First-principles data

| Compound | System | Functional | Remark | Result |
|---|---|---|---|---|
| substitutional Sb on the Si site at the CSL interface of B20-type CoSi(001) against O-terminated α-quartz SiO2(0001) | substituting for Si 1.2 Å from the interface plane, one solute atom per 1.54 nm², matched at 8:7 surface cells, rotated by 0°, SiO2 strained by 2.9% and 1.8% | r²SCAN | not checked against measurements; an idealized interface, with no sites tried inside the SiO2; the partner has distorted; the host has moments that may be an artifact; the interface was relaxed in a higher electronic state | segregation energy relative to a substitutional site in bulk CoSi (negative = favorable segregation) -2.38 eV |
| arsenic on Si sites in the B20 CoSi(001) / Ti-terminated TiN(111) coincidence interface | one solute atom per 1.15 nm², matched at 6:15 surface cells, rotated by 0°, TiN strained by 1.5% and -2.4% | GGA-PBEsol | not checked against measurements; an idealized interface, with no sites tried inside the TiN; the interface was relaxed in a higher electronic state | min E_seg vs. substitutional solute in bulk CoSi (E_seg < 0: segregation favored) -0.77 eV |
| B substituting for Si at the coincidence interface of B20 CoSi(001) with Ta-terminated WC-type TaN(0001) | substituting for Si 1.1 Å from the interface plane, one solute atom per 1.54 nm², matched at 8:21 surface cells, rotated by 0°, TaN strained by -0.5% and -1.5% | r²SCAN | not checked against measurements; an idealized interface, with no sites tried inside the TaN; the host has moments that may be an artifact; the interface was relaxed in a higher electronic state | segregation energy relative to a substitutional site in bulk CoSi (negative = favorable segregation) -0.97 eV |